When an O vacancy with added H near the interface of orthorhombic Hf0.5Zr0.5O2(100) on amorphous SiO2 (0.7 Å deep in the o-phase Hf0.5Zr0.5O2, relative to interface 1) is calculated with HISS (remark: one site in one model; one charge is only metastable; the same calculation in HSE06 missed its lab check), the ε(0/-1) − E_VBM (orthorhombic Hf0.5Zr0.5O2) is 6.64 eV.